First-principles data

According to r2SCAN, MgCdO2 (space group P4/mmm) (remark: doubtful: it includes the strain energy of another functional's geometry) has an E_mix (ref. CdO and MgO, both Fm-3m) of 166.5 meV atom⁻¹.